With r2SCAN+U shifted to the HSE06 gap, we obtain for rhombohedral K$_{2}$NiP$_{2}$O$_{6}$ [#166] an onset of direct absorption at 1 per μm of 5.03 eV, a calculated onset above band gap of 0.04 eV, an onset of direct absorption at 10 per μm of 5.04 eV, a direct absorption at 589 nm of 0.00 per μm and an efficiency of an ideal solar cell 0.5 μm thick by direct absorption of 0.0 %.
With r2SCAN shifted to the HSE06 gap, we obtain for rhombohedral Li$_{2}$PaUO$_{6}$ [#148] an onset of direct absorption at 1 per μm of 3.93 eV, a calculated onset above band gap of 0.10 eV, an onset of direct absorption at 10 per μm of 6.01 eV, a direct absorption at 589 nm of 0.00 per μm and an efficiency of an ideal solar cell 0.5 μm thick by direct absorption of 0.1 %.
With r2SCAN shifted to the HSE06 gap, we obtain for rutile-type ZrO$_{2}$ [#136] an onset of direct absorption at 1 per μm of 5.93 eV, a calculated onset above band gap of 0.72 eV, an onset of direct absorption at 10 per μm of 6.09 eV, a direct absorption at 589 nm of 0.00 per μm and an efficiency of an ideal solar cell 0.5 μm thick by direct absorption of 0.0 %.
Calculations on monoclinic (HBr)(HI) [#8] with r2SCAN+rVV10 shifted to the HSE06 gap yield an onset of direct absorption at 1 per μm of 5.40 eV, a calculated onset above band gap of 0.70 eV, an onset of direct absorption at 10 per μm of 5.78 eV, a direct absorption at 589 nm of 0.00 per μm and an efficiency of an ideal solar cell 0.5 μm thick by direct absorption of 0.0 %.
With r2SCAN+rVV10 shifted to the HSE06 gap, we obtain for triclinic C$_{8}$H$_{14}$AgNO$_{5}$S [#2] an onset of direct absorption at 1 per μm of 4.41 eV, a calculated onset above band gap of 0.10 eV, an onset of direct absorption at 10 per μm of 4.50 eV, a direct absorption at 589 nm of 0.00 per μm and an efficiency of an ideal solar cell 0.5 μm thick by direct absorption of 0.0 %.
Calculations on triclinic RbGaSn$_{2}$F$_{8}$ [#2] with r2SCAN+rVV10 shifted to the HSE06 gap yield an onset of direct absorption at 1 per μm of 5.11 eV, a calculated onset above band gap of 0.72 eV, an onset of direct absorption at 10 per μm of 5.52 eV, a direct absorption at 589 nm of 0.00 per μm and an efficiency of an ideal solar cell 0.5 μm thick by direct absorption of 0.0 %.
Calculations on tetragonal LiMnInF$_{6}$ [#102] with r2SCAN+U shifted to the HSE06 gap yield an onset of direct absorption at 1 per μm of 4.89 eV, a calculated onset above band gap of 0.88 eV, an onset of direct absorption at 10 per μm of 7.90 eV, a direct absorption at 589 nm of 0.00 per μm and an efficiency of an ideal solar cell 0.5 μm thick by direct absorption of 0.0 %.
Calculations on trigonal Ca$_{2}$(SO$_{4}$)$_{2}$·H$_{2}$O [#144] with r2SCAN shifted to the HSE06 gap yield an onset of direct absorption at 1 per μm of 8.23 eV, a calculated onset above band gap of 0.58 eV, an onset of direct absorption at 10 per μm of 8.84 eV, a direct absorption at 589 nm of 0.00 per μm and an efficiency of an ideal solar cell 0.5 μm thick by direct absorption of 0.0 %.
Calculations on Na2MgS2 [Ibam] with r2SCAN shifted to the HSE06 gap yield an onset of direct absorption at 1 per μm of 3.89 eV, a calculated onset above band gap of 0.08 eV, an onset of direct absorption at 10 per μm of 4.75 eV, a direct absorption at 589 nm of 0.00 per μm and an efficiency of an ideal solar cell 0.5 μm thick by direct absorption of 0.1 %.
With r2SCAN shifted to the HSE06 gap, we obtain for monoclinic SrCa$_{2}$MgF$_{8}$ [#10] an onset of direct absorption at 1 per μm of 9.12 eV, a calculated onset above band gap of 0.26 eV, an onset of direct absorption at 10 per μm of 9.82 eV, a direct absorption at 589 nm of 0.00 per μm and an efficiency of an ideal solar cell 0.5 μm thick by direct absorption of 0.0 %.
With r2SCAN+rVV10 shifted to the HSE06 gap, we obtain for rhombohedral TlCaSeI [#160] an onset of direct absorption at 1 per μm of 3.38 eV, a calculated onset above band gap of 0.62 eV, an onset of direct absorption at 10 per μm of 3.73 eV, a direct absorption at 589 nm of 0.00 per μm and an efficiency of an ideal solar cell 0.5 μm thick by direct absorption of 1.8 %.
Calculations on hexagonal YFeO$_{3}$ [#185] with r2SCAN+U shifted to the HSE06 gap yield an onset of direct absorption at 1 per μm of 3.06 eV, a calculated onset above band gap of 0.01 eV, an onset of direct absorption at 10 per μm of 3.14 eV, a direct absorption at 589 nm of 0.00 per μm and an efficiency of an ideal solar cell 0.5 μm thick by direct absorption of 3.8 %.
With r2SCAN+rVV10 shifted to the HSE06 gap, we obtain for triclinic C$_{13}$H$_{16}$FN$_{5}$O$_{2}$S$_{2}$ [#2] an onset of direct absorption at 1 per μm of 4.15 eV, a calculated onset above band gap of 0.00 eV, an onset of direct absorption at 10 per μm of 4.16 eV, a direct absorption at 589 nm of 0.00 per μm and an efficiency of an ideal solar cell 0.5 μm thick by direct absorption of 0.0 %.
With r2SCAN shifted to the HSE06 gap, we obtain for orthorhombic RbNb$_{3}$O$_{8}$ [#59] an onset of direct absorption at 1 per μm of 4.40 eV, a calculated onset above band gap of 0.31 eV, an onset of direct absorption at 10 per μm of 4.75 eV, a direct absorption at 589 nm of 0.00 per μm and an efficiency of an ideal solar cell 0.5 μm thick by direct absorption of 0.0 %.
Calculations on rhombohedral Y$_{3}$IrO$_{6}$ [#148] with r2SCAN shifted to the HSE06 gap yield an onset of direct absorption at 1 per μm of 3.99 eV, a calculated onset above band gap of 0.14 eV, an onset of direct absorption at 10 per μm of 4.98 eV, a direct absorption at 589 nm of 0.00 per μm and an efficiency of an ideal solar cell 0.5 μm thick by direct absorption of 0.0 %.
Calculations on K2TlMoF6 [P21/c] with r2SCAN+U shifted to the HSE06 gap yield an onset of direct absorption at 1 per μm of 4.01 eV, a calculated onset above band gap of 0.30 eV, an onset of direct absorption at 10 per μm of 5.73 eV, a direct absorption at 589 nm of 0.00 per μm and an efficiency of an ideal solar cell 0.5 μm thick by direct absorption of 0.0 %.
With r2SCAN+U shifted to the HSE06 gap, we obtain for monoclinic Ba$_{2}$VO(PO$_{4}$)$_{2}$ [#15] an onset of direct absorption at 1 per μm of 3.98 eV, a calculated onset above band gap of 0.02 eV, an onset of direct absorption at 10 per μm of 6.42 eV, a direct absorption at 589 nm of 0.00 per μm and an efficiency of an ideal solar cell 0.5 μm thick by direct absorption of 0.0 %.
Calculations on α-Na$_{2}$CuP$_{2}$O$_{7}$ with r2SCAN shifted to the HSE06 gap yield an onset of direct absorption at 1 per μm of 4.44 eV, a calculated onset above band gap of 0.30 eV, an onset of direct absorption at 10 per μm of 4.72 eV, a direct absorption at 589 nm of 0.00 per μm and an efficiency of an ideal solar cell 0.5 μm thick by direct absorption of 0.0 %.
With r2SCAN+rVV10 shifted to the HSE06 gap, we obtain for monoclinic Cs$_{6}$BrCl$_{5}$ [#12] an onset of direct absorption at 1 per μm of 6.01 eV, a calculated onset above band gap of 0.08 eV, an onset of direct absorption at 10 per μm of 6.55 eV, a direct absorption at 589 nm of 0.00 per μm and an efficiency of an ideal solar cell 0.5 μm thick by direct absorption of 0.0 %.
Calculations on monoclinic Rb$_{2}$NiIO$_{6}$ [#12] with r2SCAN shifted to the HSE06 gap yield an onset of direct absorption at 1 per μm of 3.43 eV, a calculated onset above band gap of 0.71 eV, an onset of direct absorption at 10 per μm of 3.71 eV, a direct absorption at 589 nm of 0.00 per μm and an efficiency of an ideal solar cell 0.5 μm thick by direct absorption of 2.2 %.
With r2SCAN shifted to the HSE06 gap, we obtain for K2OsO2Cl4 [I4/mmm] an onset of direct absorption at 1 per μm of 4.63 eV, a calculated onset above band gap of 1.29 eV, an onset of direct absorption at 10 per μm of 4.73 eV, a direct absorption at 589 nm of 0.00 per μm and an efficiency of an ideal solar cell 0.5 μm thick by direct absorption of 0.2 %.
With r2SCAN+U shifted to the HSE06 gap, we obtain for rhombohedral BaMn$_{2}$V$_{2}$O$_{8}$ [#148] an onset of direct absorption at 1 per μm of 3.50 eV, a calculated onset above band gap of 0.02 eV, an onset of direct absorption at 10 per μm of 3.80 eV, a direct absorption at 589 nm of 0.00 per μm and an efficiency of an ideal solar cell 0.5 μm thick by direct absorption of 1.3 %.
Calculations on ATO-type AlPO$_{4}$ with r2SCAN shifted to the HSE06 gap yield an onset of direct absorption at 1 per μm of 9.00 eV, a calculated onset above band gap of 1.44 eV, an onset of direct absorption at 10 per μm of 9.56 eV, a direct absorption at 589 nm of 0.00 per μm and an efficiency of an ideal solar cell 0.5 μm thick by direct absorption of 0.0 %.
Calculations on trigonal Sc$_{2}$SeO$_{6}$ [#150] with r2SCAN shifted to the HSE06 gap yield an onset of direct absorption at 1 per μm of 4.70 eV, a calculated onset above band gap of 0.46 eV, an onset of direct absorption at 10 per μm of 5.32 eV, a direct absorption at 589 nm of 0.00 per μm and an efficiency of an ideal solar cell 0.5 μm thick by direct absorption of 0.0 %.
With r2SCAN+rVV10 shifted to the HSE06 gap, we obtain for triclinic C$_{8}$H$_{12}$N$_{2}$O$_{5}$ [#2] an onset of direct absorption at 1 per μm of 6.11 eV, a calculated onset above band gap of 0.13 eV, an onset of direct absorption at 10 per μm of 7.51 eV, a direct absorption at 589 nm of 0.00 per μm and an efficiency of an ideal solar cell 0.5 μm thick by direct absorption of 0.0 %.
Calculations on C4H8Br2O2Zn [P21/c] with r2SCAN+rVV10 shifted to the HSE06 gap yield an onset of direct absorption at 1 per μm of 5.99 eV, a calculated onset above band gap of 0.08 eV, an onset of direct absorption at 10 per μm of 6.20 eV, a direct absorption at 589 nm of 0.00 per μm and an efficiency of an ideal solar cell 0.5 μm thick by direct absorption of 0.0 %.
Calculations on triclinic C$_{7}$H$_{7}$Cl$_{2}$CuN$_{7}$ [#2] with r2SCAN+rVV10 shifted to the HSE06 gap yield an onset of direct absorption at 1 per μm of 2.97 eV, a calculated onset above band gap of 0.05 eV, an onset of direct absorption at 10 per μm of 5.36 eV, a direct absorption at 589 nm of 0.00 per μm and an efficiency of an ideal solar cell 0.5 μm thick by direct absorption of 3.5 %.
Calculations on triclinic C$_{18}$H$_{22}$NiO$_{14}$ [#2] with r2SCAN+rVV10 shifted to the HSE06 gap yield an onset of direct absorption at 1 per μm of 3.91 eV, a calculated onset above band gap of 0.00 eV, an onset of direct absorption at 10 per μm of 4.01 eV, a direct absorption at 589 nm of 0.00 per μm and an efficiency of an ideal solar cell 0.5 μm thick by direct absorption of 0.1 %.
Calculations on o-P$_{2}$O$_{5}$ with r2SCAN shifted to the HSE06 gap yield an onset of direct absorption at 1 per μm of 8.00 eV, a calculated onset above band gap of 0.38 eV, an onset of direct absorption at 10 per μm of 9.48 eV, a direct absorption at 589 nm of 0.00 per μm and an efficiency of an ideal solar cell 0.5 μm thick by direct absorption of 0.0 %.
With r2SCAN shifted to the HSE06 gap, we obtain for trigonal Ba$_{4}$Nb$_{2}$O$_{9}$ [#164] an onset of direct absorption at 1 per μm of 4.81 eV, a calculated onset above band gap of 0.32 eV, an onset of direct absorption at 10 per μm of 4.97 eV, a direct absorption at 589 nm of 0.00 per μm and an efficiency of an ideal solar cell 0.5 μm thick by direct absorption of 0.0 %.
Calculations on monoclinic Cs$_{3}$LaY$_{2}$Se$_{6}$ [#12] with r2SCAN+rVV10 shifted to the HSE06 gap yield an onset of direct absorption at 1 per μm of 3.27 eV, a calculated onset above band gap of 0.54 eV, an onset of direct absorption at 10 per μm of 3.41 eV, a direct absorption at 589 nm of 0.00 per μm and an efficiency of an ideal solar cell 0.5 μm thick by direct absorption of 2.2 %.
With r2SCAN shifted to the HSE06 gap, we obtain for CsCrTe2O8 [P-3] an onset of direct absorption at 1 per μm of 3.91 eV, a calculated onset above band gap of 0.45 eV, an onset of direct absorption at 10 per μm of 4.38 eV, a direct absorption at 589 nm of 0.00 per μm and an efficiency of an ideal solar cell 0.5 μm thick by direct absorption of 0.2 %.